r2SCAN predicts that substitutional C on the Si site at the Si-terminated NiSi2(111)/Ta-terminated WC-type TaN(0001) coincidence interface (1 solute per 0.88 nm², 7:12 surface unit cell match, twist angle 10.9°, TaN strain -1% and -1%) (remark: not checked against measurements; an idealized interface, with no sites tried inside the TaN; the host has moments that may be an artifact; the conductor would break within itself first) has a free-surface segregation energy from its most stable form, off the lattice sites beside an empty Si site, in bulk NiSi2 (negative if bound) (solute on the NiSi2 fracture surface) of -0.24 eV.